Calculated properties

Task: estimate the ωB97M-V/SMD//B3LYP-D4 with no outer waters result for the aqueous equilibrium [Hf(C3H2O4)(OH)2(H2O)3] + C3H4O4 ⇌ [Hf(C3H2O4)2(H2O)3] + 2 H2O (ligand, in any protonation state: malonate) (remark: not checked against measurements, and ωB97M-V/SMD's mean absolute error on binding constants is 8.1 log units).
Answer: base-10 logarithm of the equilibrium constant at 25 °C 7.1 and standard free energy of reaction (ΔG°_r, 25 °C) -40.3 kJ/mol

Q: What does ωB97M-V/SMD//B3LYP-D4 with 12 explicit outer waters plus a DLPNO-CCSD(T) correction found without them give for the aqueous ligand substitution [Si(C2H4NO2)(OH)3] + C2H5NO2 → [Si(C2H4NO2)2(OH)2] + H2O (ligand, in any protonation state: glycinate) (remark: not checked against measurements, and ωB97M-V/SMD's mean absolute error on binding constants is 1.8 log units)?
A: The base-10 logarithm of the equilibrium constant at 25 °C is 0.9.

Q: What does r2SCAN-D4/SMD//B3LYP-D4 with no outer waters give for the uptake of one C6H6O2 molecule by [Ti(C6H4O2)(OH)2(H2O)2](aq) to produce [Ti(C6H4O2)2(H2O)2](aq) with loss of 2 H2O (ligand, in any protonation state: catecholate) (remark: not checked against measurements, and ωB97M-V/SMD's mean absolute error on binding constants is 8.1 log units)?
A: The base-10 logarithm of the equilibrium constant at 25 °C is 3.0.

Q: What does ωB97M-V/C-PCM//B3LYP-D4 with no outer waters give for the aqueous equilibrium [Ru(OH)4(H2O)2] + H2O2 ⇌ [Ru(HO2)(OH)3(H2O)2] + H2O (ligand, in any protonation state: peroxide) (remark: not checked against measurements, and ωB97M-V/SMD's mean absolute error on binding constants is 8.1 log units)?
A: The base-10 logarithm of the equilibrium constant at 25 °C is 4.8.

Q: What does LC-ωPBE-D3(BJ)/SMD//B3LYP-D4 with no outer waters give for the reaction [SbF(OH)5]⁻ + HF ⇌ [SbF2(OH)4]⁻ + H2O in aqueous solution (remark: not checked against measurements, and ωB97M-V/SMD's mean absolute error on binding constants is 8.1 log units)?
A: The base-10 logarithm of the equilibrium constant at 25 °C is 7.9.

Q: What does ωB97M-V/SMD//B3LYP-D4 with no outer waters give for the aqueous equilibrium [Si(C2H3O2)(OH)4]⁻ + C2H4O2 ⇌ [Si(C2H3O2)2(OH)3]⁻ + H2O (ligand, in any protonation state: acetate) (remark: not checked against measurements, and ωB97M-V/SMD's mean absolute error on binding constants is 8.1 log units)?
A: The base-10 logarithm of the equilibrium constant at 25 °C is 1.0 and the standard free energy of reaction (ΔG°_r, 25 °C) is -5.9 kJ/mol.

Task: estimate the ωB97M-V/SMD//B3LYP-D4 with no outer waters result for the aqueous equilibrium [Hf(O2)(OH)4(H2O)]²⁻ + H2O2 ⇌ [Hf(HO2)(O2)(OH)3(H2O)]²⁻ + H2O (ligand, in any protonation state: peroxide) (remark: not checked against measurements, and ωB97M-V/SMD's mean absolute error on binding constants is 8.1 log units).
Answer: base-10 logarithm of the equilibrium constant at 25 °C 2.3 and standard free energy of reaction (ΔG°_r, 25 °C) -12.9 kJ/mol

Task: estimate the r2SCAN-D4/SMD//B3LYP-D4 with no outer waters result for the aqueous ligand exchange reaction [WO2(C2H3O2)(OH)3]²⁻ + C2H4O2 → [WO2(C2H3O2)2(OH)2]²⁻ + H2O (ligand, in any protonation state: acetate) (remark: not checked against measurements, and ωB97M-V/SMD's mean absolute error on binding constants is 8.1 log units).
Answer: base-10 logarithm of the equilibrium constant at 25 °C 3.4

Q: What does LC-ωPBE-D3(BJ)/SMD//B3LYP-D4 with no outer waters and a literature proton hydration energy give for the proton-assisted ligand exchange of aqueous [WO2(OH)2(H2O)2] with Cl⁻ ([WO2(OH)2(H2O)2] + Cl⁻ + H⁺ ⇌ [WO2Cl(OH)(H2O)2] + H2O) (remark: not checked against measurements, and ωB97M-V/SMD's mean absolute error on binding constants is 8.1 log units)?
A: The base-10 logarithm of the equilibrium constant at 25 °C is 6.2.

Q: What does r2SCAN-D4/SMD//B3LYP-D4 with 12 explicit outer waters give for the aqueous equilibrium [HfCl(OH)3(H2O)2] + Cl⁻ + H⁺ ⇌ [HfCl2(OH)2(H2O)2] + H2O (remark: not checked against measurements, and ωB97M-V/SMD's mean absolute error on binding constants is 1.8 log units)?
A: The base-10 logarithm of the equilibrium constant at 25 °C is -2.4.

Task: estimate the ωB97M-V/SMD//B3LYP-D4 with 12 explicit outer waters plus a DLPNO-CCSD(T) correction found without them result for the reaction [Hf(OH)4(H2O)2] + HSO3⁻ + H⁺ ⇌ [Hf(SO3)(OH)2(H2O)3] + H2O in aqueous solution (ligand, in any protonation state: sulfite) (remark: not checked against measurements, and ωB97M-V/SMD's mean absolute error on binding constants is 1.8 log units).
Answer: base-10 logarithm of the equilibrium constant at 25 °C 10.4

Task: estimate the PBE0-D3(BJ)/SMD//B3LYP-D4 with no outer waters result for the aqueous ligand exchange reaction [MoO4]²⁻ + C4H6O5 → [MoO2(C4H3O5)(OH)]²⁻ + H2O (ligand, in any protonation state: L-malate) (remark: not checked against measurements, and ωB97M-V/SMD's mean absolute error on binding constants is 8.1 log units).
Answer: base-10 logarithm of the equilibrium constant at 25 °C 9.6

Q: What does r2SCAN-D4/SMD//B3LYP-D4 with no outer waters give for the aqueous equilibrium [CrO2(OH)2] + H2O2 ⇌ [CrO2(O2)(H2O)] + H2O (ligand, in any protonation state: peroxide) (remark: not checked against measurements, and ωB97M-V/SMD's mean absolute error on binding constants is 8.1 log units)?
A: The base-10 logarithm of the equilibrium constant at 25 °C is 3.0.

Q: What does PBE0-D3(BJ)/SMD//B3LYP-D4 with no outer waters give for the aqueous ligand substitution [Ge(HO2)(OH)3(H2O)] + H2O2 → [Ge(HO2)2(OH)2(H2O)] + H2O (ligand, in any protonation state: peroxide) (remark: not checked against measurements, and ωB97M-V/SMD's mean absolute error on binding constants is 8.1 log units)?
A: The base-10 logarithm of the equilibrium constant at 25 °C is -2.8.

Task: estimate the ωB97M-V/SMD//B3LYP-D4 with 12 explicit outer waters result for the binding of C6H6O2 to [WO4]²⁻ in water to give [WO3(C6H4O2)(H2O)]²⁻ (ligand, in any protonation state: catecholate) (remark: not checked against measurements, and ωB97M-V/SMD's mean absolute error on binding constants is 1.8 log units).
Answer: base-10 logarithm of the equilibrium constant at 25 °C 4.4 and standard free energy of reaction (ΔG°_r, 25 °C) -24.9 kJ/mol

Q: What does PBE0-D3(BJ)/SMD//B3LYP-D4 with 12 explicit outer waters give for the aqueous ligand substitution [Zr(OH)4(H2O)2] + C6H8O7 → [Zr(C6H5O7)(OH)(H2O)4] + H2O (ligand, in any protonation state: citrate) (remark: not checked against measurements, and ωB97M-V/SMD's mean absolute error on binding constants is 1.8 log units)?
A: The base-10 logarithm of the equilibrium constant at 25 °C is 9.1.

Task: estimate the LC-ωPBE-D3(BJ)/SMD//B3LYP-D4 with no outer waters result for the binding of HF to [WO2F4]²⁻ in water to give [WOF5(OH)]²⁻ (remark: not checked against measurements, and ωB97M-V/SMD's mean absolute error on binding constants is 8.1 log units).
Answer: base-10 logarithm of the equilibrium constant at 25 °C -7.3

Task: estimate the ωB97M-V/SMD//B3LYP-D4 with no outer waters result for Ge(OH)4 + HF = GeF(OH)3(H2O) (aqueous) (remark: not checked against measurements, and ωB97M-V/SMD's mean absolute error on binding constants is 8.1 log units).
Answer: base-10 logarithm of the equilibrium constant at 25 °C 2.9 and standard free energy of reaction (ΔG°_r, 25 °C) -16.7 kJ/mol

Q: What does PBE0-D3(BJ)/SMD//B3LYP-D4 with no outer waters give for the aqueous ligand substitution [Ge(OH)4] + C3H4O4 → [Ge(C3H3O4)(OH)3] + H2O (ligand, in any protonation state: malonate) (remark: not checked against measurements, and ωB97M-V/SMD's mean absolute error on binding constants is 8.1 log units)?
A: The base-10 logarithm of the equilibrium constant at 25 °C is -2.6.

Q: What does r2SCAN-D4/SMD//B3LYP-D4 with 12 explicit outer waters give for the aqueous ligand substitution [TaO(OH)3(H2O)2] + H4SiO4 → [Ta(H3SiO4)(OH)4(H2O)] + H2O (ligand, in any protonation state: silicate) (remark: not checked against measurements, and ωB97M-V/SMD's mean absolute error on binding constants is 1.8 log units)?
A: The base-10 logarithm of the equilibrium constant at 25 °C is 2.9.

Q: What does PBE0-D3(BJ)/SMD//B3LYP-D4 with 12 explicit outer waters give for the aqueous equilibrium [TaO(OH)4(H2O)]⁻ + H3PO4 ⇌ [Ta(HPO4)(OH)4(H2O)]⁻ + H2O (ligand, in any protonation state: phosphate) (remark: not checked against measurements, and ωB97M-V/SMD's mean absolute error on binding constants is 1.8 log units)?
A: The base-10 logarithm of the equilibrium constant at 25 °C is 6.1.

Q: What does ωB97M-V/SMD//B3LYP-D4 with no outer waters give for the aqueous equilibrium [B(OH)3] + C4H6O6 ⇌ [B(C4H4O6)(OH)] + 2 H2O (ligand, in any protonation state: L-tartrate) (remark: not checked against measurements, and ωB97M-V/SMD's mean absolute error on binding constants is 8.1 log units)?
A: The base-10 logarithm of the equilibrium constant at 25 °C is -2.8 and the standard free energy of reaction (ΔG°_r, 25 °C) is 15.7 kJ/mol.

Q: What does PBE0-D3(BJ)/SMD//B3LYP-D4 with no outer waters give for the aqueous ligand exchange reaction [WO2F3(OH)]²⁻ + HF → [WO2F4]²⁻ + H2O (remark: not checked against measurements, and ωB97M-V/SMD's mean absolute error on binding constants is 8.1 log units)?
A: The base-10 logarithm of the equilibrium constant at 25 °C is 7.8.

Q: What does ωB97M-V/SMD//B3LYP-D4 with no outer waters give for the aqueous ligand exchange reaction [GeF4(OH)2]²⁻ + HF → [GeF5(OH)]²⁻ + H2O (remark: not checked against measurements, and ωB97M-V/SMD's mean absolute error on binding constants is 8.1 log units)?
A: The base-10 logarithm of the equilibrium constant at 25 °C is 9.4 and the standard free energy of reaction (ΔG°_r, 25 °C) is -53.8 kJ/mol.

Q: What does PBE0-D3(BJ)/SMD//B3LYP-D4 with no outer waters give for the uptake of one C6H6O2 molecule by [NbO(OH)3(H2O)2](aq) to produce [NbO(C6H5O2)(OH)2(H2O)](aq) with loss of 2 H2O (ligand, in any protonation state: catecholate) (remark: not checked against measurements, and ωB97M-V/SMD's mean absolute error on binding constants is 8.1 log units)?
A: The base-10 logarithm of the equilibrium constant at 25 °C is 3.3.

Q: What does ωB97M-V/SMD//B3LYP-D4 with 12 explicit outer waters plus a DLPNO-CCSD(T) correction found without them give for the aqueous ligand substitution [Zr(OH)4(H2O)2] + C2H2O4 → [Zr(C2O4)(OH)2(H2O)3] + H2O (ligand, in any protonation state: oxalate) (remark: not checked against measurements, and ωB97M-V/SMD's mean absolute error on binding constants is 1.8 log units)?
A: The base-10 logarithm of the equilibrium constant at 25 °C is 16.3.

Task: estimate the r2SCAN-D4/SMD//B3LYP-D4 with no outer waters result for the aqueous ligand exchange reaction [MoO4]²⁻ + C2H4O3 → [MoO3(C2H2O3)]²⁻ + H2O (ligand, in any protonation state: glycolate) (remark: not checked against measurements, and ωB97M-V/SMD's mean absolute error on binding constants is 8.1 log units).
Answer: base-10 logarithm of the equilibrium constant at 25 °C 6.3

Q: What does ωB97M-V/C-PCM//B3LYP-D4 with no outer waters give for the aqueous ligand substitution [TaO(OH)3(H2O)2] + C2H4O2 → [Ta(C2H3O2)(OH)4(H2O)] + H2O (ligand, in any protonation state: acetate) (remark: not checked against measurements, and ωB97M-V/SMD's mean absolute error on binding constants is 8.1 log units)?
A: The base-10 logarithm of the equilibrium constant at 25 °C is 7.0.

Task: estimate the ωB97M-V/SMD//B3LYP-D4 with no outer waters result for the aqueous equilibrium [SnF3(OH)3]²⁻ + HF ⇌ [SnF4(OH)2]²⁻ + H2O (remark: not checked against measurements, and ωB97M-V/SMD's mean absolute error on binding constants is 8.1 log units).
Answer: base-10 logarithm of the equilibrium constant at 25 °C 9.4 and standard free energy of reaction (ΔG°_r, 25 °C) -53.5 kJ/mol

Q: What does ωB97M-V/SMD//B3LYP-D4 with 12 explicit outer waters give for the aqueous ligand exchange reaction [MoO4]²⁻ + C6H8O7 → [MoO2(C6H5O7)(OH)]²⁻ + H2O (ligand, in any protonation state: citrate) (remark: not checked against measurements, and ωB97M-V/SMD's mean absolute error on binding constants is 1.8 log units)?
A: The base-10 logarithm of the equilibrium constant at 25 °C is 7.0 and the standard free energy of reaction (ΔG°_r, 25 °C) is -40.0 kJ/mol.

Task: estimate the PBE0-D3(BJ)/SMD//B3LYP-D4 with 12 explicit outer waters result for the reaction [Si(H2SiO4)(OH)3]⁻ + H4SiO4 ⇌ [Si(H2SiO4)(H3SiO4)(OH)2]⁻ + H2O in aqueous solution (ligand, in any protonation state: silicate) (remark: not checked against measurements, and ωB97M-V/SMD's mean absolute error on binding constants is 1.8 log units).
Answer: base-10 logarithm of the equilibrium constant at 25 °C 3.7

Task: estimate the PBE0-D3(BJ)/SMD//B3LYP-D4 with 12 explicit outer waters result for the binding of HF to [WO3F(OH)]²⁻ in water to give [WO2F2(OH)2]²⁻ (remark: not checked against measurements, and ωB97M-V/SMD's mean absolute error on binding constants is 1.8 log units; a structure keeps a stray imaginary mode).
Answer: base-10 logarithm of the equilibrium constant at 25 °C 3.6